First-principles data

- hydroxylated (0001) surface of wurtzite ZnO with 5.6 bridging OH groups per nm², surface O atom (bonded to H and 2 Zn; donating an H bond to O; 0.1 Å above the adsorbate-free surface's top heavy atom) beside the adsorbed product of the step O-H* + Ga(NMe2)3 → O-Ga(NMe2)2* + HNMe2, adsorbate coverage of 0.92 per nm²: r²SCAN ΔSCF on r²SCAN+rVV10 geometries (remark: its lab check passed, but had no case like this; the slab has an unscreened polarization field; the product may have lower forms; less sure, as electrons probably drifted into a level that the hole pulls down) final-state (screening) contribution to the O 1s binding energy shift from the substrate line 0.81 eV